ScPt (space group Pm-3m), on the lattice of ScAg
functional: PBEsol
Drude plasma energy ħω_p averaged over directions: 6.796 eV
direction-averaged ρλ: 8.001 10⁻¹⁶ Ω m²

Cd2 F6 Sr1 (space group P-3m1)
functional: revPBE+D3(BJ)
E_form: -2.71 eV atom⁻¹